DFT results

r2SCAN gives an O atom (bonded to 2 In and 2 Zn; 2.71 Å from the defect) at interstitial H (charge -1; as H on metal; nearest metals Zn at 1.6 Å, Zn at 1.7 Å, In at 3.0 Å, Zn at 3.3 Å and In at 3.4 Å) in non-crystalline In-Zn oxide of metal composition In:Zn = 2:1 (remark: not checked against measurements; a learned potential made the glass; usually not the lowest form at this charge; without the cell's charged background, about 0.2 eV higher per unit of positive charge; with the core hole its sign may differ) an initial-state ΔBE(O 1s) vs. the O mean in the defect-free film of 0.23 eV and an O 1s binding energy shift without final-state effects, relative to the same atom in the absence of the defect of -0.04 eV.
r2SCAN gives an O atom (bonded to 2 In and 2 Ga; to 1 In and 2 Ga without the defect; 3.23 Å from the defect) at an O vacancy holding one H (charge -1; as H on metal; the missing O was bonded to 2 In and 1 Zn; nearest metals In at 1.7 Å, In at 2.1 Å, Zn at 2.1 Å, In at 3.4 Å and In at 3.5 Å) in In-Ga-Zn oxide (amorphous, 4:2:3 metal atomic ratio) (remark: not checked against measurements; a learned potential made the glass; metals trap two of the electrons, and in HSE06 such forms are almost never as stable as charge +1; without the cell's charged background, about 0.2 eV higher per unit of positive charge; with the core hole its sign may differ) an initial-state ΔBE(O 1s) vs. the O mean in the defect-free film of 0.51 eV and an O 1s binding energy shift without final-state effects, relative to the same atom in the absence of the defect of -0.17 eV.
r2SCAN gives an O atom (bonded to 4 Zn; 3.22 Å from the defect) at an O vacancy (charge +2; the missing O was bonded to 1 In and 2 Zn; nearest metals Zn at 2.2 Å, In at 2.6 Å, Zn at 2.9 Å, Zn at 3.2 Å and In at 3.2 Å) in In-Ga-Zn oxide (amorphous, 3:1:2 metal atomic ratio) (remark: not checked against measurements; a learned potential made the glass; without the cell's charged background, about 0.2 eV higher per unit of positive charge; with the core hole its sign may differ) an initial-state ΔBE(O 1s) vs. the O mean in the defect-free film of 0.26 eV and an O 1s binding energy shift without final-state effects, relative to the same atom in the absence of the defect of 0.36 eV.
r2SCAN gives an O atom (bonded to 1 In and 2 Zn; 3.06 Å from the defect) at an O vacancy (charge 0; the missing O was bonded to 3 In and 1 Ga; nearest metals In at 1.5 Å, In at 2.1 Å, Ga at 2.5 Å, In at 2.8 Å and Ga at 3.5 Å) in amorphous InGaZnO4 (remark: not checked against measurements; a learned potential made the glass; with the core hole its sign may differ) an initial-state ΔBE(O 1s) vs. the O mean in the defect-free film of -0.50 eV and an O 1s binding energy shift without final-state effects, relative to the same atom in the absence of the defect of 0.22 eV.
r2SCAN gives an O atom (bonded to 1 In and 3 Zn; 3.71 Å from the defect) at an O vacancy holding one H (charge +1; as H on metal; the missing O was bonded to 1 In and 3 Zn; nearest metals Zn at 1.8 Å, In at 2.1 Å, Zn at 2.3 Å, Zn at 2.5 Å and Zn at 3.6 Å) in In-Ga-Zn oxide (amorphous, 1:1:2 metal atomic ratio) (remark: not checked against measurements; a learned potential made the glass; without the cell's charged background, about 0.2 eV higher per unit of positive charge; with the core hole its sign may differ) an initial-state ΔBE(O 1s) vs. the O mean in the defect-free film of 0.28 eV and an O 1s binding energy shift without final-state effects, relative to the same atom in the absence of the defect of 0.25 eV.
r2SCAN predicts that an O atom (neighbours In at 2.06 Å (which has 5 O), In at 2.11 Å (5 O), In at 2.11 Å (6 O); 2.98 Å from the defect) at an O vacancy holding one H (charge +1; as H on metal; the missing O was bonded to 4 In; nearest metals In at 2.1 Å, In at 2.2 Å, In at 2.3 Å, In at 2.6 Å and In at 3.5 Å) in In-Ga-Zn oxide (amorphous, 10:1:1 metal atomic ratio) (remark: not checked against measurements; a learned potential made the glass; without the cell's charged background, about 0.2 eV higher per unit of positive charge; with the core hole its sign may differ) has an initial-state ΔBE(O 1s) vs. the O mean in the defect-free film of 0.02 eV and an O 1s binding energy shift without final-state effects, relative to the same atom in the absence of the defect of 0.55 eV.
r2SCAN predicts that an O atom (bonded to 1 In and 2 Ga; 3.40 Å from the defect) at an O vacancy (charge 0; the missing O was bonded to 3 Ga; nearest metals Ga at 1.5 Å, Ga at 1.7 Å, Ga at 2.6 Å, Ga at 3.4 Å and Zn at 3.4 Å) in In-Ga-Zn oxide (amorphous, 1:2:1 metal atomic ratio) (remark: not checked against measurements; a learned potential made the glass; with the core hole its sign may differ) has an initial-state ΔBE(O 1s) vs. the O mean in the defect-free film of -0.44 eV and an O 1s binding energy shift without final-state effects, relative to the same atom in the absence of the defect of -0.25 eV.
r2SCAN predicts that an O atom (neighbours Ga at 1.91 Å (which has 5 O), Ga at 1.91 Å (5 O), In at 2.08 Å (5 O); 2.5 Å from the defect) at interstitial H (charge -1; as H on metal; nearest metals Ga at 1.6 Å, In at 1.9 Å, Ga at 2.7 Å, Zn at 3.1 Å and Ga at 3.2 Å) in amorphous In-Ga-Zn oxide (In:Ga:Zn = 2:2:1) (remark: not checked against measurements; a learned potential made the glass; usually not the lowest form at this charge; without the cell's charged background, about 0.2 eV higher per unit of positive charge; with the core hole its sign may differ) has an initial-state ΔBE(O 1s) vs. the O mean in the defect-free film of -0.70 eV and an O 1s binding energy shift without final-state effects, relative to the same atom in the absence of the defect of -1.06 eV.
r2SCAN gives an O atom (neighbours Ga at 1.82 Å (which has 4 O), In at 2.19 Å (6 O), In at 2.31 Å (6 O), In at 2.41 Å (6 O)) in non-crystalline In-Ga oxide of metal composition In:Ga = 3:1 (quenched, defect-free, sample ID 3) (remark: not checked against measurements; a learned potential made the glass) an initial-state ΔBE(O 1s) vs. the O mean in the defect-free film of 0.44 eV.
r2SCAN predicts that an O atom (bonded to 2 In, 1 Ga and 1 Zn; 2.74 Å from the defect) at interstitial H (charge -1; as H on metal; nearest metals In at 1.8 Å, Zn at 1.9 Å, Zn at 1.9 Å, Zn at 2.3 Å and Ga at 3.2 Å) in In-Ga-Zn oxide (amorphous, 2:1:1 metal atomic ratio) (remark: not checked against measurements; a learned potential made the glass; usually not the lowest form at this charge; without the cell's charged background, about 0.2 eV higher per unit of positive charge; with the core hole its sign may differ) has an initial-state ΔBE(O 1s) vs. the O mean in the defect-free film of 0.13 eV and an O 1s binding energy shift without final-state effects, relative to the same atom in the absence of the defect of 0.22 eV.
r2SCAN gives an O atom (bonded to 2 Ga and 1 Zn; 3.49 Å from the defect) at interstitial H (charge -1; as a hydroxyl; nearest metals Zn at 2.6 Å, Zn at 2.6 Å, Zn at 2.6 Å, Zn at 2.7 Å and Zn at 2.7 Å) in non-crystalline Ga-Zn oxide of metal composition Ga:Zn = 2:1 (remark: not checked against measurements; a learned potential made the glass; metals trap two of the electrons, and in HSE06 such forms are almost never as stable as charge +1; includes a lasting rearrangement of the glass; without the cell's charged background, about 0.2 eV higher per unit of positive charge; with the core hole its sign may differ) an initial-state ΔBE(O 1s) vs. the O mean in the defect-free film of -0.32 eV and an O 1s binding energy shift without final-state effects, relative to the same atom in the absence of the defect of 0.10 eV.
r2SCAN predicts that an O atom (bonded to 4 Zn; 3.68 Å from the defect) at interstitial H (charge -1; as H on metal; nearest metals Zn at 1.7 Å, Zn at 1.8 Å, In at 2.7 Å, Zn at 2.7 Å and Zn at 2.9 Å) in non-crystalline In-Zn oxide of metal composition In:Zn = 1:3 (remark: not checked against measurements; a learned potential made the glass; usually not the lowest form at this charge; without the cell's charged background, about 0.2 eV higher per unit of positive charge; with the core hole its sign may differ) has an initial-state ΔBE(O 1s) vs. the O mean in the defect-free film of -0.18 eV and an O 1s binding energy shift without final-state effects, relative to the same atom in the absence of the defect of -0.11 eV.
r2SCAN predicts that an O atom (bonded to 4 In; 3.40 Å from the defect) at interstitial H (charge +1; as a hydroxyl; nearest metals Ga at 2.4 Å, In at 2.7 Å, Ga at 3.0 Å, Ga at 3.0 Å and In at 3.1 Å) in amorphous In-Ga oxide (In:Ga = 1:1) (remark: not checked against measurements; a learned potential made the glass; without the cell's charged background, about 0.2 eV higher per unit of positive charge; with the core hole its sign may differ) has an initial-state ΔBE(O 1s) vs. the O mean in the defect-free film of -0.01 eV and an O 1s binding energy shift without final-state effects, relative to the same atom in the absence of the defect of 0.25 eV.
r2SCAN predicts that an O atom (bonded to 1 In, 1 Ga and 1 Zn; to 1 Ga and 2 Zn without the defect; 3.73 Å from the defect) at an O vacancy (charge +2; the missing O was bonded to 1 Ga and 3 Zn; nearest metals Zn at 2.0 Å, Zn at 2.5 Å, Zn at 2.7 Å, Ga at 2.8 Å and Ga at 3.1 Å) in amorphous In-Ga-Zn oxide (In:Ga:Zn = 1:3:6) (remark: not checked against measurements; a learned potential made the glass; includes a lasting rearrangement of the glass; without the cell's charged background, about 0.2 eV higher per unit of positive charge; with the core hole its sign may differ) has an initial-state ΔBE(O 1s) vs. the O mean in the defect-free film of 0.14 eV and an O 1s binding energy shift without final-state effects, relative to the same atom in the absence of the defect of -0.20 eV.
r2SCAN gives an O atom (bonded to 3 In and 1 Ga; 2.69 Å from the defect) at interstitial H (charge -1; as a hydroxyl; nearest metals In at 2.4 Å, In at 2.6 Å, In at 2.7 Å, In at 2.8 Å and Ga at 3.1 Å) in amorphous In-Ga oxide (In:Ga = 2:1) (remark: not checked against measurements; a learned potential made the glass; metals trap two of the electrons, and in HSE06 such forms are almost never as stable as charge +1; without the cell's charged background, about 0.2 eV higher per unit of positive charge; with the core hole its sign may differ) an initial-state ΔBE(O 1s) vs. the O mean in the defect-free film of 0.04 eV and an O 1s binding energy shift without final-state effects, relative to the same atom in the absence of the defect of 0.04 eV.
r2SCAN gives an O atom (bonded to 3 In and 1 Zn; 3.10 Å from the defect) at an O vacancy (charge 0; the missing O was bonded to 2 In, 1 Ga and 1 Zn; nearest metals In at 1.4 Å, Ga at 1.7 Å, Zn at 2.5 Å, In at 2.5 Å and In at 3.7 Å) in amorphous In-Ga-Zn oxide (In:Ga:Zn = 3:1:1) (remark: not checked against measurements; a learned potential made the glass; with the core hole its sign may differ) an initial-state ΔBE(O 1s) vs. the O mean in the defect-free film of -0.05 eV and an O 1s binding energy shift without final-state effects, relative to the same atom in the absence of the defect of -0.07 eV.
r2SCAN gives an O atom (bonded to 2 In and 2 Zn; 3.41 Å from the defect) at an O vacancy (charge +2; the missing O was bonded to 1 In and 3 Zn; nearest metals Zn at 2.0 Å, Zn at 2.2 Å, Zn at 2.5 Å, In at 2.6 Å and Zn at 3.4 Å) in non-crystalline In-Zn oxide of metal composition In:Zn = 1:1 (remark: not checked against measurements; a learned potential made the glass; without the cell's charged background, about 0.2 eV higher per unit of positive charge; with the core hole its sign may differ) an initial-state ΔBE(O 1s) vs. the O mean in the defect-free film of -0.34 eV and an O 1s binding energy shift without final-state effects, relative to the same atom in the absence of the defect of 0.14 eV.
r2SCAN predicts that an O atom (bonded to 1 Ga and 3 Zn; 3.16 Å from the defect) at an O vacancy (charge +2; the missing O was bonded to 1 In, 1 Ga and 1 Zn; nearest metals Zn at 2.4 Å, In at 2.5 Å, Ga at 2.8 Å, Zn at 3.1 Å and Zn at 3.3 Å) in In-Ga-Zn oxide (amorphous, 1:3:2 metal atomic ratio) (remark: not checked against measurements; a learned potential made the glass; without the cell's charged background, about 0.2 eV higher per unit of positive charge; with the core hole its sign may differ) has an initial-state ΔBE(O 1s) vs. the O mean in the defect-free film of 0.07 eV and an O 1s binding energy shift without final-state effects, relative to the same atom in the absence of the defect of -0.06 eV.
r2SCAN gives an O atom (bonded to 1 Ga and 3 Zn; 3.39 Å from the defect) at an O vacancy (charge +2; the missing O was bonded to 4 Zn; nearest metals Zn at 1.9 Å, Zn at 2.4 Å, Zn at 2.7 Å, Zn at 2.8 Å and Ga at 3.1 Å) in amorphous Ga-Zn oxide (Ga:Zn = 1:5) (remark: not checked against measurements; a learned potential made the glass; includes a lasting rearrangement of the glass; without the cell's charged background, about 0.2 eV higher per unit of positive charge; with the core hole its sign may differ) an initial-state ΔBE(O 1s) vs. the O mean in the defect-free film of 0.08 eV and an O 1s binding energy shift without final-state effects, relative to the same atom in the absence of the defect of 0.23 eV.
r2SCAN gives an O atom (bonded to 3 In and 1 Ga; 2.73 Å from the defect) at interstitial H (charge -1; as H on metal; nearest metals Zn at 1.6 Å, In at 1.8 Å, In at 3.0 Å, Ga at 3.2 Å and In at 3.2 Å) in In-Ga-Zn oxide (amorphous, 4:1:1 metal atomic ratio) (remark: not checked against measurements; a learned potential made the glass; usually not the lowest form at this charge; without the cell's charged background, about 0.2 eV higher per unit of positive charge; with the core hole its sign may differ) an initial-state ΔBE(O 1s) vs. the O mean in the defect-free film of 0.38 eV and an O 1s binding energy shift without final-state effects, relative to the same atom in the absence of the defect of -0.26 eV.